According to SCAN, Co4NiSi10 in R-3m has an average DOS within approximately ±0.4 eV of the Fermi level of 0.276 states/eV per atom.